Within DFT-r2SCAN, an O atom (bonded to 2 Ga and 1 Zn; 3.66 Å from the defect) at an O vacancy holding one H (charge -1; as H on metal; the missing O was bonded to 1 In and 2 Zn; nearest metals Zn at 1.9 Å, In at 2.2 Å, Zn at 2.4 Å, Ga at 3.0 Å and Zn at 3.5 Å) in amorphous InGaZnO4 (remark: such values missed their lab check; a learned potential made the glass; metals trap two of the electrons, and in HSE06 such forms are almost never as stable as charge +1) is found to have a ¹⁷O QCC (C_Q) of 6.09 MHz and a quadrupolar asymmetry parameter η$_Q$ of 0.35.